rev-vdW-DF2 gives CdInGaSnAs4 (I-4) a bulk modulus of 51 GPa.
PBEsol predicts that ScIn2N3 (P-3m1) has a bulk modulus of 190 GPa.
PET-OMAD-S (machine-learned potential) predicts that Ag2Au2Al (C2/m) has a bulk modulus of 124 GPa.
SevenNet-l3i5 (machine-learned potential) gives SrCaN12 (F222) a bulk modulus of 46 GPa.